Computed values

Compound & Case & Method & Remark & Result \\
\hline
the coincidence interface of Mo(110) with two sheets of graphene & matched at 16:22 surface cells, rotated by 6.2°, graphene strained by -0.1% and -2.6% & rev-vdW-DF2 & not checked against measurements; an idealized interface; a lower structure may exist & work of cleaving inside the Mo, leaving its interfacial layer attached 6.20 J/m² \\
Cu₂O(100) with 5.6 bridging OH/nm² (model of native copper oxide) & reaction [C2H5O]* + MoCl5 → Cl* + [C2H5O]MoCl4 at a full inhibitor layer of ethanol (bound by EtOH + OH* → C2H5O* + H2O; 5.6 per nm²), 1.43 nm² cell & optB88-vdW//r2SCAN+rVV10 & not checked against measurements; from a constrained structure, not a true saddle & transition-state energy (relative to the separated reactants) 0.04 eV \\